Calculated properties

HSE06 run on wurtzite GaN (space group P63mc), phosphorus-nitrogen pair (P_N–N_i), charge 0, spin 1/2, about Cs symmetry, nucleus: N with 1 P at 1.61 Å and 3 Ga at 1.89 to 2.18 Å, part of the defect, 1.61 Å from the atom with the most spin finished: principal ¹⁴N hyperfine value (smallest in size) = -2.52 MHz, principal ¹⁴N hyperfine value (middle in size) = -2.85 MHz, principal ¹⁴N hyperfine value (largest in size) = 23.6 MHz, core-polarization part of the isotropic ¹⁴N hyperfine coupling = -8.60 MHz
HSE06 run on wurtzite AlN (space group P63mc), Y on Al's site next to interstitial N, charge +1, spin 1, about C1 symmetry, nucleus: N with 1 N at 1.25 Å, 2 Al at 1.88 to 1.95 Å and 1 Y at 2.39 Å, part of the defect, 1.25 Å from the atom with the most spin finished: principal ¹⁴N hyperfine value (smallest in size) = -11.3 MHz, principal ¹⁴N hyperfine value (middle in size) = 13.9 MHz, principal ¹⁴N hyperfine value (largest in size) = 21.0 MHz, core-polarization part of the isotropic ¹⁴N hyperfine coupling = -18.3 MHz
HSE06 run on beta-Si3N4 (space group P63/m), Ir on Si's site, charge 0, spin 1/2, about Cs symmetry, nucleus: N with 2 Si at 1.69 to 1.71 Å and 1 Ir at 1.97 Å, 1.97 Å from the atom with the most spin, mean of 2 alike finished: principal ¹⁴N hyperfine value (smallest in size) = 0.50 MHz, principal ¹⁴N hyperfine value (middle in size) = -1.27 MHz, principal ¹⁴N hyperfine value (largest in size) = 14.9 MHz, core-polarization part of the isotropic ¹⁴N hyperfine coupling = -4.10 MHz
HSE06 run on bixbyite In2O3 (space group Ia-3), aluminum-nitrogen pair (Al_In–N_O), charge 0, spin 1/2, on the In site with 6 O at a mean 2.18 Å, about C1 symmetry, nucleus: N with 1 Al at 2.01 Å and 3 In at 2.16 to 2.47 Å, part of the defect and with the most spin finished: principal ¹⁴N hyperfine value (smallest in size) = -13.4 MHz, principal ¹⁴N hyperfine value (middle in size) = -14.1 MHz, principal ¹⁴N hyperfine value (largest in size) = 94.7 MHz, core-polarization part of the isotropic ¹⁴N hyperfine coupling = -37.5 MHz
HSE06 run on hexagonal BN, boron-site silicon (Si_B), at the measured lattice, charge 0, spin 1/2, about C3v symmetry, nucleus: N with 3 B at 1.45 Å, 3.8 Å from the atom with the most spin, mean of 6 alike finished: principal ¹⁴N hyperfine value (smallest in size) = 0.54 MHz, principal ¹⁴N hyperfine value (middle in size) = 0.57 MHz, principal ¹⁴N hyperfine value (largest in size) = 1.07 MHz, core-polarization part of the isotropic ¹⁴N hyperfine coupling = 0.00 MHz